{"compound": "Cs5Cl3Br2", "space_group": "Cmmm", "method": "GGA-PBEsol", "hole mass (harmonic mean over directions) [m_e]": 1.216, "shear modulus (Hill average) [GPa]": 10.22, "Young's modulus (Hill average) [GPa]": 25.61}